DFT results

cubic cesium thallium trichloride in Fm-3m, No. 225, -3% uniaxial strain along [111] by SevenNet-0 (machine-learned potential) => energy relative to the unstrained cell 0.802 meV/atom, uniaxial stress, positive in tension -0.240 GPa
1T-TiSe2 in P-3m1, -2.4% biaxial strain in the (0001) plane by PBE+D3(BJ) => strain normal to the (0001) plane 1.425 %